Calculated properties

| crystal | symmetry | case | theory | remark | result |
|---|---|---|---|---|---|
| orthorhombic In5P2Sb3 | Imm2, orthorhombic | - | DFT (r2SCAN) | doubtful: the gap is so narrow that the bands may be crossed or inverted | theoretical band gap 0.05 eV |
| modified-fluorite ruthenium dioxide | - | Cl_O center, 1 out of 16 | DFT (LDA) | doubtful: it includes the strain energy of another functional's geometry | substitution energy 3.13 eV |
| Cu3Au-type Pt3Cd | - | - | vdW-DF-C09 | doubtful | mean Fermi velocity 3.972 10⁵ m/s |
| W2TiMoO8 | Cm | - | r2SCAN+rVV10 | - | density of states within about 0.4 eV of the Fermi level 0.279 states/eV per atom |